* chalcopyrite CuInS2 [I-42d, No. 122], (102) slab: r²SCAN+rVV10 surface energy 0.71 J/m2
* BaSc3Bi [I4/mmm, No. 139]: a learned potential, on a structure that the potential relaxed and DFT didn't volume by a learned potential, on a structure that it relaxed and DFT didn't 30.30 Å³ per atom, formation energy by a learned potential, on a structure that it relaxed and DFT didn't -0.447 eV per atom, energy above rivals by a learned potential, on a structure that it relaxed and DFT didn't 46 meV per atom
* CsYZn2Te4 [P-3m1, No. 164]: HSE06+D3 formation energy -1.04 eV/atom
* Sc2ZrTaReOs3 [Pmm2, No. 25], (011) slab: r2SCAN surface energy 2.83 J/m2
* SrAl4O7 [C2/c, No. 15]: r2SCAN density 3.25 g/cm³, energy above competing phases 13 meV/atom, cohesive energy 6.32 eV/atom [lab value: SrAl4O7 (β, orthorhombic, Cmme): density 4.84 g/cm³ (single crystal, X-ray density, phase prepared at high pressure)]
* Ti4O [Pmmm, No. 47], (011) slab: r2SCAN surface energy 2.17 J/m2
* Zr3Fe4Al12 [P63/mmc, No. 194]: r2SCAN (remark: the magnetic order is undecided) largest atomic moment 1.62 μB, magnetisation 0.02 T, size of the spin polarisation at Fermi level 15 %
* MgGa2Se4 [Pbam, No. 55]: r²SCAN+rVV10 density 4.66 g/cm³, cohesive energy 3.53 eV/atom
* InO(OH) [Pmn21], (100) surface: HSE06, as a correction to r²SCAN+rVV10 ionisation energy by HSE06 7.25 eV, electron affinity by HSE06 3.53 eV
* Ni2Pd5 [P-3, No. 147]: r2SCAN shear modulus 66 GPa, Young's modulus 176 GPa
* CaCo3As8O16 [P2/m]: r2SCAN largest atomic moment 2.56 μB, magnetisation 0.08 T, lead of parallel spins over the best other order -5 meV per magnetic atom
* Pb2O3 [R-3, No. 148]: r²SCANh formation energy -1.04 eV/atom [lab value: Pb2O3 (P21/c): formation enthalpy -491.7 kJ/mol (298 K)]